Calculations on the reaction Al* + 3 F* + SiI4(g) → Al vacancy + AlF2I(g) + SiFI3(g) at a top Al atom (originally bonded to 3 F and 3 O) on surface-fluorinated α-Al2O3(0001), 10.2 F nm⁻² (on a reconstructed surface, cell area 1.37 nm²) with rev-vdW-DF2//r2SCAN+rVV10 (remark: r2SCAN+rVV10 missed its lab check on which materials etch; the starting site has a lower form; the surface has many rebuilt forms, and lower ones may exist) yield a ΔE_overall per atom removed of 3.87 eV.
Calculations on the etch reaction AlF3(s) + 3 C2H6(g) → Al(C2H5)3(g) + 3 HF(g) of AlF3 (bulk) [R-3c] with r2SCAN+rVV10 yield a ΔE_overall per atom removed of 9.70 eV.